When Cl on C's site next to interstitial O in 4H-SiC (space group P63mc) (in its lowest form at each charge) is calculated with HSE06 (remark: not checked against measurements), the relaxation volume for q = +1, EF at the VBM is 18.3 Å³, the relaxation volume in charge state +1 with the Fermi level at the conduction band minimum is 18.6 Å³, the strain derivative of the defect formation energy, dE_f/dε, for biaxial tension in the (001) plane, q = +1, EF at the VBM is -469 meV/%, the strain derivative of the defect formation energy for uniaxial stress along [100] (tensile strain positive), charge state +1, EF at the VBM, minimum over defect orientations is -231 meV/% and the strain coefficient of the formation energy (tension positive) for uniaxial loading along [100] with free lateral relaxation, most positive over orientations, charge +1, Fermi level at EV is -95 meV/%. When a vacancy of Zn next to interstitial H in InGaZnO4 (space group P2/m) (with its cations ordered, in its lowest form at each charge) is calculated with r²SCAN (remark: not checked against measurements), the relaxation volume for q = -1, EF at the VBM is -3.8 Å³, the relaxation volume in charge state -1 with the Fermi level at the conduction band minimum is -6.9 Å³, the strain derivative of the defect formation energy, dE_f/dε, for biaxial tension in the (001) plane, q = -1, EF at the VBM is -105 meV/% and the dE_f/dε (uniaxial stress ∥ [100], tensile ε > 0, q = -1, EF = E_VBM) is -28 meV/%. We ran r²SCAN on the point defect Al_Ni in cubic AlNi (space group Pm-3m) and found that its Ω_rel (supercell size: 216 sites) is 6.7 Å³, its minimum interatomic distance between the defect atom and Al is 2.60 angstrom and its Bader charge of the Al defect atom is 0.03 e. We ran HSE06 on B on Si's site next to C on O's site in α-quartz SiO2 (space group P3221) (in its lowest form at each charge) (remark: not checked against measurements) and found that its relaxation volume for q = -1, EF at the VBM is -1.3 Å³ and its relaxation volume in charge state -1 with the Fermi level at the conduction band minimum is -18.2 Å³. When the point defect O_C in rock salt TaC (space group Fm-3m) is calculated with RPBE (remark: not checked against measurements), the trace of the relaxation volume tensor is 2.0 Å³, the biaxial strain coefficient of the formation energy, (001) plane, tensile strain positive is -63 meV/% and the formation energy change per unit tensile strain under [100] uniaxial stress is -27 meV/%. We ran r²SCAN on the In_Si–C_Si pair in diamond cubic Si (space group Fd-3m) (ground-state configuration in each charge state) and found that its relaxation volume for q = -1, EF at the VBM is -12.6 Å³, its relaxation volume in charge state -1 with the Fermi level at the conduction band minimum is -9.8 Å³, its strain derivative of the defect formation energy, dE_f/dε, for biaxial tension in the (001) plane, q = -1, EF at the VBM is 96 meV/%, its strain derivative of the defect formation energy for uniaxial stress along [110] (tensile strain positive), charge state -1, EF at the VBM, minimum over defect orientations is 36 meV/% and its strain coefficient of the formation energy (tension positive) for uniaxial loading along [110] with free lateral relaxation, most positive over orientations, charge -1, Fermi level at EV is 54 meV/%. When the point defect Co_Al in corundum (Al2O3) (ground-state configuration in each charge state) is calculated with HSE06 (remark: not checked against measurements), the relaxation volume of the defect with charge 0 is -0.1 Å³, the rate of change of formation energy with (001) in-plane biaxial tensile strain at charge 0 is 1 meV/% and the slope of defect formation energy vs. axial tensile strain, uniaxial stress in the [100] direction, q = 0 is 0 meV/%. We ran r²SCAN on N interstitial migration in hexagonal Ti (space group P63/mmc) (top of the minimum-energy path for diffusion along [001], 5 Ti in the first coordination shell of N) (remark: rough, from a coarse k-mesh) and found that its trace of the relaxation volume tensor is 7.6 Å³. When the Cl_O–C_O pair in beta-Ga2O3 (space group C2/m) (ground-state configuration in each charge state) is calculated with r²SCAN (remark: not checked against measurements), the relaxation volume for q = +1, EF at the VBM is 15.7 Å³, the relaxation volume in charge state +1 with the Fermi level at the conduction band minimum is 22.9 Å³, the strain derivative of the defect formation energy, dE_f/dε, for biaxial tension in the (001) plane, q = +1, EF at the VBM is -364 meV/% and the dE_f/dε (uniaxial stress ∥ [100], tensile ε > 0, q = +1, EF = E_VBM) is -108 meV/%. When interstitial N in HfSiO4 (space group I41/amd) (in the lowest form on its migration path) is calculated with HSE06 (remark: a rival form or path lies close; not checked against measurements), the relaxation volume for q = -3, EF at the VBM is 6.4 Å³ and the relaxation volume in charge state -3 with the Fermi level at the conduction band minimum is -5.5 Å³. We ran HSE06 on the V_Mg–Al_Mg pair in cubic MgO (space group Fm-3m) (in the most stable geometry along its diffusion pathway) (remark: a rival form or path lies close; not checked against measurements) and found that its relaxation volume for q = -1, EF at the VBM is -1.2 Å³ and its relaxation volume in charge state -1 with the Fermi level at the conduction band minimum is -11.5 Å³. When the point defect F_i in cubic Y2O3 (space group Ia-3) (in the most stable geometry along its diffusion pathway) is calculated with PBEsol (remark: a rival form or path lies close; not checked against measurements), the relaxation volume for q = -1, EF at the VBM is 5.7 Å³ and the relaxation volume in charge state -1 with the Fermi level at the conduction band minimum is 1.6 Å³. We ran r²SCAN on Si vacancy in W5Si3 (space group I4/mcm) (the 8h Si site) and found that its Ω_rel (supercell size: 192 sites) is -4.7 Å³ and its distance from the vacancy to the nearest W atom is 2.48 angstrom. We ran r²SCAN on a vacancy of O in rutile SnO2 (space group P42/mnm) (in its lowest form at each charge) (remark: not checked against measurements) and found that its relaxation volume of the defect with charge 0 is 1.2 Å³, its rate of change of formation energy with (001) in-plane biaxial tensile strain at charge 0 is -17 meV/% and its slope of defect formation energy vs. axial tensile strain, uniaxial stress in the [100] direction, q = 0 is -3 meV/%. We ran PBEsol on the point defect Hf_Ru in CsCl-type AlRu (remark: not checked against measurements) and found that its trace of the relaxation volume tensor is 9.4 Å³, its biaxial strain coefficient of the formation energy, (001) plane, tensile strain positive is -135 meV/% and its formation energy change per unit tensile strain under [100] uniaxial stress is -46 meV/%. We ran r²SCAN on the point defect Au_Hf in m-HfO2 (ground-state configuration in each charge state) (remark: not checked against measurements) and found that its relaxation volume for q = +1, EF at the VBM is 0.8 Å³, its relaxation volume in charge state +1 with the Fermi level at the conduction band minimum is 1.7 Å³, its strain derivative of the defect formation energy, dE_f/dε, for biaxial tension in the (001) plane, q = +1, EF at the VBM is 80 meV/% and its dE_f/dε (uniaxial stress ∥ [100], tensile ε > 0, q = +1, EF = E_VBM) is 16 meV/%. When interstitial Sn in zinc-blende InP (space group F-43m) (in the lowest form on its migration path) is calculated with r²SCAN (remark: a rival form or path lies close; this method missed its lab check), the relaxation volume for q = +2, EF at the VBM is 36.1 Å³ and the relaxation volume in charge state +2 with the Fermi level at the conduction band minimum is 63.5 Å³. When the point defect F_i in bixbyite In2O3 (space group Ia-3) (ground-state configuration in each charge state) is calculated with HSEsol (remark: the same atoms are lower as another defect; not checked against measurements), the relaxation volume for q = +1, EF at the VBM is 8.6 Å³ and the relaxation volume in charge state +1 with the Fermi level at the conduction band minimum is 14.2 Å³. When the point defect Mn_i in zinc blende SiGe (space group F-43m) (chemically ordered alloy, most stable configuration at every charge state) is calculated with HSE06 (remark: the spin is unsure; not checked against measurements), the relaxation volume of the defect with charge 0 is 5.9 Å³, the rate of change of formation energy with (001) in-plane biaxial tensile strain at charge 0 is -40 meV/%, the lowest slope of formation energy vs. tensile strain among defect orientations, uniaxial stress along [110], charge 0 is -28 meV/% and the dE_f/dε for uniaxial stress ∥ [110] (ε > 0 in tension, q = 0, max. over orientations) is -11 meV/%. We ran r²SCAN on the V_O–F_O pair in cubic Sc2O3 (space group Ia-3) (ground-state configuration in each charge state) (remark: not checked against measurements) and found that its relaxation volume of the defect with charge 0 is 2.6 Å³. We ran HSE06 on the H_i–C_N pair in 2H-AlN (ground-state configuration in each charge state) (remark: not checked against measurements) and found that its relaxation volume of the defect with charge 0 is 4.8 Å³, its rate of change of formation energy with (001) in-plane biaxial tensile strain at charge 0 is -76 meV/%, its lowest slope of formation energy vs. tensile strain among defect orientations, uniaxial stress along [100], charge 0 is -57 meV/% and its dE_f/dε for uniaxial stress ∥ [100] (ε > 0 in tension, q = 0, max. over orientations) is -12 meV/%. When the O_N–O_N pair in β-Si3N4 (ground-state configuration in each charge state) is calculated with HSE06 (remark: the pair may not be bound; not checked against measurements), the relaxation volume for q = +2, EF at the VBM is -2.1 Å³, the relaxation volume in charge state +2 with the Fermi level at the conduction band minimum is 2.3 Å³, the strain derivative of the defect formation energy, dE_f/dε, for biaxial tension in the (001) plane, q = +2, EF at the VBM is 62 meV/% and the dE_f/dε (uniaxial stress ∥ [100], tensile ε > 0, q = +2, EF = E_VBM) is 18 meV/%. When Al on Zn's site next to a vacancy of Zn in wurtzite ZnO (space group P63mc) (in its lowest form at each charge) is calculated with HSE06 (remark: not checked against measurements), the relaxation volume for q = -1, EF at the VBM is -2.8 Å³, the relaxation volume in charge state -1 with the Fermi level at the conduction band minimum is -5.4 Å³, the strain derivative of the defect formation energy, dE_f/dε, for biaxial tension in the (001) plane, q = -1, EF at the VBM is 10 meV/%, the strain derivative of the defect formation energy for uniaxial stress along [100] (tensile strain positive), charge state -1, EF at the VBM, minimum over defect orientations is -8 meV/% and the strain coefficient of the formation energy (tension positive) for uniaxial loading along [100] with free lateral relaxation, most positive over orientations, charge -1, Fermi level at EV is 10 meV/%. We ran r²SCAN on Cl at a substitutional site in hexagonal ruthenium metal (space group No. 194) and found that its Ω_rel (supercell size: 216 sites) is 4.5 Å³, its minimum interatomic distance between the defect atom and Ru is 2.31 angstrom, its off-centre displacement of the Cl defect atom from its site is 0.53 angstrom and its Bader charge of the Cl defect atom is -0.49 e. We ran r²SCAN on the point defect Ru_i in zinc blende GaAs (ground-state configuration in each charge state) and found that its relaxation volume for q = +2, EF at the VBM is 7.8 Å³, its relaxation volume in charge state +2 with the Fermi level at the conduction band minimum is 43.2 Å³, its strain derivative of the defect formation energy, dE_f/dε, for biaxial tension in the (001) plane, q = +2, EF at the VBM is -40 meV/% and its dE_f/dε (uniaxial stress ∥ [110], tensile ε > 0, q = +2, EF = E_VBM) is -20 meV/%. We ran r²SCAN on the N_i–N_i pair in wurtzite GaN (ground-state configuration in each charge state) (remark: not checked against measurements) and found that its relaxation volume for q = +1, EF at the VBM is 19.9 Å³, its relaxation volume in charge state +1 with the Fermi level at the conduction band minimum is 25.7 Å³, its strain derivative of the defect formation energy, dE_f/dε, for biaxial tension in the (001) plane, q = +1, EF at the VBM is -589 meV/%, its strain derivative of the defect formation energy for uniaxial stress along [100] (tensile strain positive), charge state +1, EF at the VBM, minimum over defect orientations is -282 meV/% and its strain coefficient of the formation energy (tension positive) for uniaxial loading along [100] with free lateral relaxation, most positive over orientations, charge +1, Fermi level at EV is -40 meV/%. We ran HSE06 on the point defect Pd_i in diamond (C) (in the most stable geometry along its diffusion pathway) (remark: the same calculation in r2SCAN missed its lab check) and found that its relaxation volume of the defect with charge 0 is 22.7 Å³. We ran PBEsol on the point defect O_i in cubic Cu (space group Fm-3m) (in the most stable geometry along its diffusion pathway) (remark: this method missed its lab check) and found that its trace of the relaxation volume tensor is 10.9 Å³. When the point defect V_N in sinoite (Si2N2O) (ground-state configuration in each charge state) is calculated with HSE06 (remark: the same atoms are lower as another defect; not checked against measurements), the relaxation volume of the defect with charge 0 is -3.8 Å³. When the H_i–Ge_La pair in hexagonal La2O3 (space group P-3m1) (ground-state configuration in each charge state) is calculated with HSE06 (remark: not checked against measurements), the relaxation volume for q = +2, EF at the VBM is 5.0 Å³, the relaxation volume in charge state +2 with the Fermi level at the conduction band minimum is 6.7 Å³, the strain derivative of the defect formation energy, dE_f/dε, for biaxial tension in the (001) plane, q = +2, EF at the VBM is 185 meV/%, the strain derivative of the defect formation energy for uniaxial stress along [100] (tensile strain positive), charge state +2, EF at the VBM, minimum over defect orientations is -5 meV/% and the strain coefficient of the formation energy (tension positive) for uniaxial loading along [100] with free lateral relaxation, most positive over orientations, charge +2, Fermi level at EV is 51 meV/%. When Co on Ge's site in diamond-cubic Ge (space group Fd-3m) (in its lowest form at each charge) is calculated with r²SCAN, the relaxation volume for q = -1, EF at the VBM is -5.8 Å³, the relaxation volume in charge state -1 with the Fermi level at the conduction band minimum is -13.3 Å³, the strain derivative of the defect formation energy, dE_f/dε, for biaxial tension in the (001) plane, q = -1, EF at the VBM is 34 meV/%, the strain derivative of the defect formation energy for uniaxial stress along [110] (tensile strain positive), charge state -1, EF at the VBM, minimum over defect orientations is 17 meV/% and the strain coefficient of the formation energy (tension positive) for uniaxial loading along [110] with free lateral relaxation, most positive over orientations, charge -1, Fermi level at EV is 17 meV/%. When the V_Co–Mn_Co pair in hcp Co (space group P63/mmc) (in the most stable geometry along its diffusion pathway) is calculated with RPBE (remark: a rival form or path lies close; this method missed its lab check), the trace of the relaxation volume tensor is -2.1 Å³.